{"formula": "Ru2SiB2(103)", "sg": "#139", "xc": "r2SCAN meta-GGA", "E_vac − EF [eV]": 4.6}
{"formula": "Li2Mg2Cu(01-18)", "sg": "#166", "xc": "r2SCAN meta-GGA", "E_vac − EF [eV]": 3.4}
{"formula": "Ta2Te2Se(20-1)", "sg": "#12", "xc": "r2SCAN+rVV10", "E_vac − EF [eV]": 4.9}
{"formula": "Ta7Nb8PbC16", "sg": "P-1", "case": "(312) surface", "xc": "r2SCAN meta-GGA", "E_vac − EF [eV]": 3.5}
{"formula": "NaHf4N5", "sg": "I4/m", "case": "(001) surface", "xc": "r2SCAN meta-GGA", "E_vac − EF [eV]": 2.0}
{"formula": "Zr2Pd(332)", "sg": "#140", "xc": "r2SCAN+rVV10", "E_vac − EF [eV]": 4.0}
{"formula": "Hf2ZrFe9", "sg": "R-3m", "case": "(10-17) surface", "xc": "r2SCAN meta-GGA", "E_vac − EF [eV]": 4.0}
{"formula": "Cu13Ge2(001)", "sg": "#2", "xc": "r2SCAN meta-GGA", "E_vac − EF [eV]": 4.5}
{"formula": "Sc4SiS2(011)", "sg": "#63", "xc": "r2SCAN+rVV10", "E_vac − EF [eV]": 2.8}
{"formula": "Heusler Co2MnGe(210)", "xc": "RPBE", "E_vac − EF [eV]": 4.1}
{"formula": "fluorite-type PtIn2(110)", "xc": "r2SCAN+rVV10", "E_vac − EF [eV]": 4.5}
{"formula": "MoIr3(111)", "sg": "#221", "xc": "r2SCAN meta-GGA", "E_vac − EF [eV]": 5.3}
{"formula": "ScCu3", "sg": "I4/mmm", "case": "(101) surface", "xc": "r2SCAN meta-GGA", "E_vac − EF [eV]": 3.3}
{"formula": "Ta4Pd3Te16(201)", "sg": "#12", "xc": "r2SCAN+rVV10", "E_vac − EF [eV]": 4.8}
{"formula": "ScNiC2(112)", "sg": "#129", "case": "spin-paired calculation", "xc": "r2SCAN meta-GGA", "E_vac − EF [eV]": 3.5}
{"formula": "PbInO2(0001)", "sg": "#166", "xc": "DFT-LDA", "E_vac − EF [eV]": 2.9}
{"formula": "Y3AlN(210)", "sg": "#221", "xc": "r2SCAN+rVV10", "E_vac − EF [eV]": 3.3}
{"formula": "Tb2PdAl4Ge2(114)", "sg": "#139", "xc": "r2SCAN meta-GGA", "E_vac − EF [eV]": 4.3}
{"formula": "Ta2NbRu", "sg": "Fm-3m", "case": "(211) surface", "xc": "r2SCAN meta-GGA", "E_vac − EF [eV]": 3.9}
{"formula": "CoNi2AlSi5(100)", "sg": "#15", "case": "spin-paired calculation", "xc": "r2SCAN meta-GGA", "E_vac − EF [eV]": 5.1}
{"formula": "Zr5Pb3Sn(0001)", "sg": "#193", "xc": "r2SCAN meta-GGA", "E_vac − EF [eV]": 3.7}
{"formula": "Ba2Zn3Si(111)", "sg": "#69", "xc": "r2SCAN meta-GGA", "E_vac − EF [eV]": 2.5}
{"formula": "Pt2Bi5(111)", "sg": "#15", "xc": "r2SCAN+rVV10", "E_vac − EF [eV]": 4.2}
{"formula": "Bi2SbTe(10-14)", "sg": "#166", "xc": "r2SCAN+rVV10", "E_vac − EF [eV]": 4.3}